Calculated properties

Crystal & Space group & Case & lab value & Theory & Remark & Result \\
\hline
(101̄0)-oriented rhombohedral Sn₃CdSe₄ surface & R3̄m & film thickness 4.8 Å & - & GGA-PBEsol & doubtful: the cells may differ in a second way, such as a distortion that only some of them made, so their differences needn't come from the stated change & ionization potential (IP) 4.58 eV \\
AgPd₆Fe₂ & - & film, in (001) orientation,, thickness t ≈ 8 Å (ordered-cell indices), Co substitution at the outermost Fe sites & - & GGA-PBEsol & - & electronic DOS in a window of about ±0.2 eV centered on the Fermi energy 1.408 states/eV per atom; spin polarization near EF -74.90 %; maximum local spin moment 2.247 μB \\
hexagonal SnPd₆Te₂ & P6̄2m & - & - & DFT-LDA & - & electronic DOS in a window of about ±0.2 eV centered on the Fermi energy 0.431 states/eV per atom \\
cubic GaRu₂V & Fm3̄m & Mn_Ru, 1 out of 16 & - & TM & doubtful: it includes the strain energy of another functional's geometry & energy of substitution 0.61 eV \\
(100)-oriented tetragonal Ga₃NbTi₄ surface & I4/mcm & film thickness 10.1 Å & - & HSE06 hybrid DFT & - & calculated E_gap 0.00 eV \\
Y10In3Sn3 & P-62m & - & - & HSE06 hybrid DFT & - & electronic DOS in a window of about ±0.4 eV centered on the Fermi energy 0.523 states/eV per atom \\
rhombohedral Zn₃Ni₂Ti₂ & R3̄m & Mn_Ni, 1 out of 8 & - & r2SCAN meta-GGA & - & electronic DOS in a window of about ±0.4 eV centered on the Fermi energy 0.510 states/eV per atom \\
quaternary Heusler MnRhCoSn & F-43m & - & - & GGA-PBEsol & - & atomic volume 14.0 Å^3/atom \\
(112̄0)-oriented rhombohedral Ti₂CAs surface & R3̄m & film thickness 6.3 Å & - & BEEF-vdW & - & work function 4.40 eV \\
MnAuCu6 & P-6m2 & neutral Cu vacancy (site 1 of 2), 24-atom cell, from the pure elements & - & r2SCAN+rVV10 & not the ground state & E_form 1.00 eV \\
tetragonal SnCoTi₄ & P4/mcc & - & - & GGA-PBEsol & - & atomic volume 16.6 Å^3/atom \\
rhombohedral MnSrF₆ & R3̄m & - & - & HSE06 hybrid DFT & - & calculated E_gap 5.37 eV \\
Ca2NiCuSn4 & Amm2 & (010) surface, 10.9 Å film & - & PET-OMat-S (machine-learned potential) & - & specific surface energy 0.58 J/m² \\
tetragonal Al₃AgNiCo & I4/mmm & - & - & r2SCAN meta-GGA & - & bulk elastic modulus 146 GPa \\
(110)-oriented rock salt lithium iodide surface & - & film thickness 6.3 Å & LiI (Fm-3m): ionisation energy = 7.3 eV (photoemission threshold) & r2SCAN+rVV10 & - & ionization potential (IP) 5.77 eV \\
(001)-oriented monoclinic AgSr₂ surface & C2/m & film thickness 22.5 Å & - & r2SCAN meta-GGA & - & specific surface energy 0.49 J/m² \\
Sc8C3Se3O & R-3m & N substituting for C, 1 in 6 & - & GGA-PBEsol & - & electronic DOS in a window of about ±0.4 eV centered on the Fermi energy 0.415 states/eV per atom \\
(010)-oriented monoclinic Sn₆S₂SeTe₃ surface & C2/m & film thickness 6.4 Å & - & GGA-PBEsol & - & specific surface energy 0.52 J/m² \\
monoclinic Sn₄Se₃S₂ & Cm & - & - & GGA-PBEsol & - & E_form -0.40 eV per atom \\
(110)-oriented tetragonal GaAgSr₂ surface & P4/mmm & film thickness 8.1 Å & - & GGA-PBEsol & - & work function 2.99 eV \\
(110)-oriented cubic AlNiP surface & F4̄3m & film thickness 7.7 Å & - & MACE-MPA-0 (machine-learned potential) & - & specific surface energy 0.96 J/m² \\
(100)-oriented monoclinic SnAg₂BaS₂Se₂ surface & C2 & film thickness 4.1 Å & - & GGA-PBEsol & - & specific surface energy 0.32 J/m² \\
Zr6IrSn2 & P-62m & As substituting for Sn, 1 in 6 & - & N12 & doubtful: it includes the strain energy of another functional's geometry & energy of substitution -0.94 eV \\
(101)-oriented tetragonal Mo₂VB₂ surface & P4/mbm & film thickness 8.2 Å & - & r2SCAN+SOC & doubtful: it includes the strain energy of another functional's geometry & specific surface energy 3.65 J/m² \\
orthorhombic TiCs₂Sb₂ & Ibam & V_Sb (q = 0), 30-site supercell, all Δμ = 0 relative to the elemental phases & - & r2SCAN meta-GGA & - & E_form 2.74 eV \\
(101̄0)-oriented hexagonal InAu₂Ca surface & P6₃/mmc & film thickness 4.1 Å & - & r2SCAN+SOC & - & electronic DOS in a window of about ±0.2 eV centered on the Fermi energy 0.369 states/eV per atom \\
monoclinic ZrBaAs₂O₈ & C2/m & Y_Ba, 1 out of 4 & - & HISS & - & calculated maximum bandgap in the neighbourhood of the Fermi energy 6.277 eV; calculated energy of the lowest unoccupied state relative to the highest occupied state 0.000 eV \\
TiRh4Al5 & P4/mmm & neutral Ti vacancy, 40-atom cell & - & GGA-PBEsol & - & electronic DOS in a window of about ±0.4 eV centered on the Fermi energy 0.397 states/eV per atom \\
(010)-oriented monoclinic TiCs₂F₄Cl₂ surface & C2/m & film thickness 13.7 Å & - & GGA-PBEsol & - & electron affinity χ 3.83 eV \\
Y2CdSe4 & I41/amd & S substituting for Se, 1 in 16 & - & GGA-PBEsol & - & energy of substitution -0.33 eV \\
rhombohedral Al₃RhHf₂ & R3̄m & - & - & TASK & - & electronic DOS in a window of about ±0.4 eV centered on the Fermi energy 0.580 states/eV per atom \\
UAs & Pm-3m & Sn substituting for As, 1 in 16 & - & GGA-PBEsol & - & length of lattice vector a 3.463 Å; mean distance between the dopant and its 8 nearest neighbours 3.092 Å; relative change in mean atomic volume 1.137 % \\